tetragonal Fe₄Ni₁₅Pt (P4/mmm) by r2SCAN -> number of electrons in occupied 3d states per Fe atom 6.6, normalized first moment of the occupied Fe 3d projected density of states about E_F -3.76 eV, number of electrons in occupied 3d states per Ni atom 8.8, normalized first moment of the occupied Ni 3d projected density of states about E_F -2.43 eV, number of electrons in occupied 5d states per Pt atom 9.1, normalized first moment of the occupied Pt 5d projected density of states about E_F -3.93 eV
NbS4I (C2/c) by r2SCAN+rVV10 -> number of electrons in occupied 4d states per Nb atom 4.0, number of electrons in occupied 3p states per S atom 4.2, normalized first moment of the occupied S 3p projected density of states about E_F -4.06 eV, number of electrons in occupied 5p states per I atom 5.1, normalized first moment of the occupied I 5p projected density of states about E_F -2.04 eV
MnZnAl2 (I4/mmm) by r2SCAN -> number of electrons in occupied 3d states per Mn atom 5.9, normalized first moment of the occupied Mn 3d projected density of states about E_F -2.35 eV, number of electrons in occupied 3d states per Zn atom 9.9, normalized first moment of the occupied Zn 3d projected density of states about E_F -7.78 eV, number of electrons in occupied 3p states per Al atom 2.7, normalized first moment of the occupied Al 3p projected density of states about E_F -3.97 eV
monoclinic K₃Mg₂US₆ (C2/m) by r2SCAN -> number of electrons in occupied 3p states per K atom 6.0, centre of gravity of the occupied K 3p states with respect to the top of the valence band -13.36 eV, number of electrons in occupied 6d states per U atom 2.6, number of electrons in occupied 5f states per U atom 2.8, centre of gravity of the occupied U 5f states with respect to the top of the valence band -0.83 eV, number of electrons in occupied 3p states per S atom 5.0
tetragonal Tm₂Au₂Sn (P4₂/mnm) by r2SCAN -> number of electrons in occupied 5d states per Tm atom 2.2, normalized first moment of the occupied Tm 5d projected density of states about E_F -3.01 eV, number of electrons in occupied 5d states per Au atom 9.5, normalized first moment of the occupied Au 5d projected density of states about E_F -5.46 eV, number of electrons in occupied 5s states per Sn atom 1.5, normalized first moment of the occupied Sn 5s projected density of states about E_F -7.60 eV
Y2Ni3Cu4 (Fmmm) by r2SCAN -> number of electrons in occupied 4d states per Y atom 2.4, normalized first moment of the occupied Y 4d projected density of states about E_F -2.70 eV, number of electrons in occupied 3d states per Ni atom 8.9, normalized first moment of the occupied Ni 3d projected density of states about E_F -1.85 eV, number of electrons in occupied 3d states per Cu atom 9.7, normalized first moment of the occupied Cu 3d projected density of states about E_F -3.20 eV
Ta4Rh3Pd9 (P-6m2) by r2SCAN -> number of electrons in occupied 5d states per Ta atom 3.7, normalized first moment of the occupied Ta 5d projected density of states about E_F -3.75 eV, number of electrons in occupied 4d states per Rh atom 8.2, normalized first moment of the occupied Rh 4d projected density of states about E_F -3.30 eV, number of electrons in occupied 4d states per Pd atom 9.2, normalized first moment of the occupied Pd 4d projected density of states about E_F -3.95 eV
trigonal Cs₃Ca₂SnCl₉ (P3̄m1) by r2SCAN+rVV10 -> number of electrons in occupied 5p states per Cs atom 6.0, centre of gravity of the occupied Cs 5p states with respect to the top of the valence band -7.38 eV, number of electrons in occupied 5s states per Sn atom 1.9, centre of gravity of the occupied Sn 5s states with respect to the top of the valence band -4.12 eV, number of electrons in occupied 5p states per Sn atom 1.3, number of electrons in occupied 3p states per Cl atom 5.7
tetragonal Zr₂RuZn (P4/mmm) by r2SCAN -> number of electrons in occupied 4d states per Zr atom 3.2, normalized first moment of the occupied Zr 4d projected density of states about E_F -2.34 eV, number of electrons in occupied 4d states per Ru atom 7.3, normalized first moment of the occupied Ru 4d projected density of states about E_F -2.84 eV, number of electrons in occupied 3d states per Zn atom 9.9, normalized first moment of the occupied Zn 3d projected density of states about E_F -7.40 eV
tetragonal YAu₂Sb (I4/mmm) by r2SCAN -> number of electrons in occupied 4d states per Y atom 2.2, normalized first moment of the occupied Y 4d projected density of states about E_F -3.26 eV, number of electrons in occupied 5d states per Au atom 9.7, normalized first moment of the occupied Au 5d projected density of states about E_F -4.70 eV, number of electrons in occupied 5s states per Sb atom 1.7, normalized first moment of the occupied Sb 5s projected density of states about E_F -9.70 eV
tetragonal Y₂Rh₄SnGe₃ (P4̄m2) by r2SCAN -> number of electrons in occupied 5p states per Sn atom 2.6, normalized first moment of the occupied Sn 5p projected density of states about E_F -3.78 eV, number of electrons in occupied 4s states per Ge atom 1.3, normalized first moment of the occupied Ge 4s projected density of states about E_F -9.36 eV, number of electrons in occupied 4p states per Ge atom 2.8, normalized first moment of the occupied Ge 4p projected density of states about E_F -3.67 eV
CaBi2O4 (R3m) by r2SCAN -> number of electrons in occupied 6s states per Bi atom 1.8, centre of gravity of the occupied Bi 6s states with respect to the top of the valence band -8.73 eV, number of electrons in occupied 6p states per Bi atom 1.4, centre of gravity of the occupied Bi 6p states with respect to the top of the valence band -4.15 eV, number of electrons in occupied 2p states per O atom 5.1, centre of gravity of the occupied O 2p states with respect to the top of the valence band -2.87 eV
monoclinic Ta₂PtSe₄S₂ (C2/m) by r2SCAN+rVV10 -> number of electrons in occupied 5d states per Pt atom 8.6, normalized first moment of the occupied Pt 5d projected density of states about E_F -3.51 eV, number of electrons in occupied 5d states per Ta atom 3.8, number of electrons in occupied 4p states per Se atom 4.3, normalized first moment of the occupied Se 4p projected density of states about E_F -3.35 eV, number of electrons in occupied 3p states per S atom 4.4
orthorhombic GaSn (Pmmn) by r2SCAN -> number of electrons in occupied 4s states per Ga atom 1.3, normalized first moment of the occupied Ga 4s projected density of states about E_F -5.50 eV, number of electrons in occupied 4p states per Ga atom 1.9, normalized first moment of the occupied Ga 4p projected density of states about E_F -4.33 eV, number of electrons in occupied 5s states per Sn atom 1.6, normalized first moment of the occupied Sn 5s projected density of states about E_F -6.25 eV
monoclinic PbNi₂F₉ (C2) by r2SCAN+U -> number of electrons in occupied 2p states per F atom 5.6, centre of gravity of the occupied F 2p states with respect to the top of the valence band -3.18 eV
trigonal Rb₃Na₂PuF₉ (P3̄m1) by r2SCAN+U -> number of electrons in occupied 4p states per Rb atom 6.0, centre of gravity of the occupied Rb 4p states with respect to the top of the valence band -8.06 eV, number of electrons in occupied 6d states per Pu atom 1.2, centre of gravity of the occupied Pu 6d states with respect to the top of the valence band -3.90 eV, number of electrons in occupied 5f states per Pu atom 4.7, centre of gravity of the occupied Pu 5f states with respect to the top of the valence band -1.38 eV
tetragonal Nb₂AuAl (P4/mmm) by r2SCAN -> number of electrons in occupied 4d states per Nb atom 4.3, normalized first moment of the occupied Nb 4d projected density of states about E_F -2.05 eV, number of electrons in occupied 5d states per Au atom 9.5, normalized first moment of the occupied Au 5d projected density of states about E_F -5.48 eV, number of electrons in occupied 3p states per Al atom 2.4, normalized first moment of the occupied Al 3p projected density of states about E_F -3.19 eV
BaGa2TeO6 (C2/c) by r2SCAN -> number of electrons in occupied 5s states per Te atom 1.4, centre of gravity of the occupied Te 5s states with respect to the top of the valence band -8.24 eV, number of electrons in occupied 5p states per Te atom 1.8, centre of gravity of the occupied Te 5p states with respect to the top of the valence band -4.58 eV, number of electrons in occupied 2p states per O atom 5.1, centre of gravity of the occupied O 2p states with respect to the top of the valence band -2.57 eV
orthorhombic Na₂HgGeO₄ (Pmn2₁) by r2SCAN -> number of electrons in occupied 2p states per O atom 5.1, centre of gravity of the occupied O 2p states with respect to the top of the valence band -1.63 eV
Sr3Mn2Cu2Sb4 (P-3m1) by r2SCAN+rVV10 -> number of electrons in occupied 5p states per Sb atom 4.6, centre of gravity of the occupied Sb 5p states with respect to the top of the valence band -2.94 eV
orthorhombic HfTaCo₂H₆ (Amm2) by r2SCAN -> number of electrons in occupied 1s states per H atom 1.1, normalized first moment of the occupied H 1s projected density of states about E_F -7.55 eV
monoclinic La₂WMoC₃ (Cm) by r2SCAN -> number of electrons in occupied 2p states per C atom 3.2, normalized first moment of the occupied C 2p projected density of states about E_F -3.29 eV
tetragonal FePd₆Zn₂ (P4₂/mnm) by r2SCAN -> number of electrons in occupied 3d states per Fe atom 6.4, normalized first moment of the occupied Fe 3d projected density of states about E_F -4.14 eV, number of electrons in occupied 4d states per Pd atom 9.4, normalized first moment of the occupied Pd 4d projected density of states about E_F -2.87 eV, number of electrons in occupied 3d states per Zn atom 10, normalized first moment of the occupied Zn 3d projected density of states about E_F -7.15 eV
orthorhombic BaTm₂NiO₅ (Immm) by r2SCAN+U -> number of electrons in occupied 2p states per O atom 5.1, centre of gravity of the occupied O 2p states with respect to the top of the valence band -2.60 eV
orthorhombic Sc₂AuSi (Amm2) by r2SCAN -> number of electrons in occupied 3d states per Sc atom 1.8, normalized first moment of the occupied Sc 3d projected density of states about E_F -2.13 eV, number of electrons in occupied 5d states per Au atom 9.5, normalized first moment of the occupied Au 5d projected density of states about E_F -5.59 eV, number of electrons in occupied 3p states per Si atom 3.5, normalized first moment of the occupied Si 3p projected density of states about E_F -2.61 eV
trigonal RbPbGaF₆ (P312) by r2SCAN -> number of electrons in occupied 4s states per Ga atom 0.4, centre of gravity of the occupied Ga 4s states with respect to the top of the valence band -5.56 eV, number of electrons in occupied 4p states per Ga atom 0.6, centre of gravity of the occupied Ga 4p states with respect to the top of the valence band -3.85 eV, number of electrons in occupied 2p states per F atom 5.6, centre of gravity of the occupied F 2p states with respect to the top of the valence band -2.43 eV
Ta2Ru3Ga (P4/mmm) by r2SCAN -> number of electrons in occupied 5d states per Ta atom 3.7, normalized first moment of the occupied Ta 5d projected density of states about E_F -3.88 eV, number of electrons in occupied 4d states per Ru atom 7.3, normalized first moment of the occupied Ru 4d projected density of states about E_F -3.49 eV, number of electrons in occupied 4s states per Ga atom 1.0, normalized first moment of the occupied Ga 4s projected density of states about E_F -8.12 eV
orthorhombic Sr₃In₂Ga₃ (Cmcm) by r2SCAN -> number of electrons in occupied 5s states per In atom 1.2, normalized first moment of the occupied In 5s projected density of states about E_F -5.73 eV, number of electrons in occupied 5p states per In atom 2.4, normalized first moment of the occupied In 5p projected density of states about E_F -2.50 eV, number of electrons in occupied 4s states per Ga atom 1.3, normalized first moment of the occupied Ga 4s projected density of states about E_F -6.04 eV
orthorhombic CaMg₂PtAl₃Ge₂ (Amm2) by r2SCAN -> number of electrons in occupied 4p states per Ge atom 3.7, normalized first moment of the occupied Ge 4p projected density of states about E_F -2.59 eV
tetragonal LaCoRhP₂ (I4̄m2) by r2SCAN -> number of electrons in occupied 5d states per La atom 2.2, normalized first moment of the occupied La 5d projected density of states about E_F -2.91 eV, number of electrons in occupied 4f states per La atom 0.2, normalized first moment of the occupied La 4f projected density of states about E_F -1.93 eV, number of electrons in occupied 3d states per Co atom 7.9, normalized first moment of the occupied Co 3d projected density of states about E_F -2.38 eV
orthorhombic V₆Cr₅Ga (Immm) by r2SCAN -> number of electrons in occupied 4p states per Ga atom 2.7, normalized first moment of the occupied Ga 4p projected density of states about E_F -3.01 eV
cubic MgCuAg₂ (Fm3̄m) by r2SCAN -> number of electrons in occupied 3d states per Cu atom 9.8, normalized first moment of the occupied Cu 3d projected density of states about E_F -2.56 eV, number of electrons in occupied 4d states per Ag atom 9.9, normalized first moment of the occupied Ag 4d projected density of states about E_F -5.31 eV